DFT results

Formula & Space group & System & Functional & Result \\
\hline
RbDyZnTe$_{3}$ & Cmcm, no. 63 & at 300 K & r2SCAN+rVV10 & median speed (heat carriers along the best direction) 1.3 km/s; median lifetime (heat carriers along the best direction) 11 ps \\
SrPtRuO$_{6}$ & P312, no. 149 & at 600 K & r²SCAN & median speed (heat carriers along the worst direction) 1.5 km/s; median lifetime (heat carriers along the worst direction) 6.0 ps \\
barium borophosphate & P3$_{1}$21, no. 152 & at 300 K & r²SCAN & median speed (heat carriers along the best direction) 2.6 km/s; median lifetime (heat carriers along the best direction) 1.5 ps \\
YOCl & R-3m & at 300 K & r2SCAN+rVV10 & median speed (heat carriers along the best direction) 2.7 km/s; median lifetime (heat carriers along the best direction) 14 ps \\
Ce2AuP2O & P-1 & at 300 K & r²SCAN & median speed (heat carriers along the best direction) 1.5 km/s; median lifetime (heat carriers along the best direction) 17 ps \\
calcium scandate & Pnma, no. 62 & at 600 K & r²SCAN & median speed (heat carriers along the worst direction) 3.2 km/s; median lifetime (heat carriers along the worst direction) 2.9 ps \\
Ba$_{2}$CaIn$_{2}$P$_{4}$ & C2/m, no. 12 & at 300 K & r2SCAN+rVV10 & median speed (heat carriers along the best direction) 1.6 km/s; median lifetime (heat carriers along the best direction) 9.9 ps \\
alpha-niobium subcarbide & Pnma, no. 62 & at 600 K & r²SCAN & median speed (heat carriers along the best direction) 1.9 km/s; median lifetime (heat carriers along the best direction) 25 ps \\